DFT results

Formula, Theory, Height of Cl above the clean surface's top atoms [Å], Displacement of Cl from the lattice site [Å], Distance from Cl to the nearest Sc [Å], Distance from Cl to the nearest Al [Å], Bader charge of Cl [e], Largest displacement of a host atom [Å]
Al/Sc-terminated Al3Sc(111) with one Al atom 2.5 Å below the surface replaced by Cl, rev-vdW-DF2, -2.29, 0.39, 2.59, 2.83, -0.96, 0.37